Simulation summary

r2SCAN+U+rVV10 gives triclinic CsWH₂Cl₈ (P1̄) a W spin moment magnitude (with SOC) of 0.60 μB. r2SCAN+U+rVV10 predicts that orthorhombic TlMo₂O₂Cl₇ (Pmmn) has a Mo spin moment magnitude (with SOC) of 0.40 μB. r2SCAN+U+rVV10 predicts that rhombohedral Li₂WBr₆ (R3̄) has a W spin moment magnitude (with SOC) of 1.37 μB and a total m_s (with SOC) of 1.95 μB per formula unit. r2SCAN gives full-Heusler Pd₂MnSn a Mn spin moment magnitude (with SOC) of 4.20 μB and a total m_s (with SOC) of 4.36 μB per formula unit. r2SCAN gives tetragonal Bi₂FeO₆ (P4₂/mnm) a Fe spin moment magnitude (with SOC) of 3.71 μB. r2SCAN predicts that orthorhombic ZnFeSnO₄ (Imma) has a Fe spin moment magnitude (with SOC) of 3.45 μB. r2SCAN+U gives tetragonal ZrW₄O₁₂ (I4/mmm) a W spin moment magnitude (with SOC) of 0.38 μB. r2SCAN+rVV10 predicts that monoclinic IrWTe₄ (Cm) has a W spin moment magnitude (with SOC) of 0.55 μB. r2SCAN+rVV10 gives tetragonal CoMnTe₂ (P4̄m2) a Co spin moment magnitude (with SOC) of 2.02 μB and a Mn spin moment magnitude (with SOC) of 3.88 μB. r2SCAN+rVV10 gives Sr3Cu2O4I2 (I4/mmm) a Cu spin moment magnitude (with SOC) of 0.48 μB. r2SCAN predicts that tetragonal BiFeO₄ (I4₁md) has a Fe spin moment magnitude (with SOC) of 3.84 μB. r2SCAN+U predicts that TaMoO4 (Cmmm) has a Mo spin moment magnitude (with SOC) of 1.72 μB.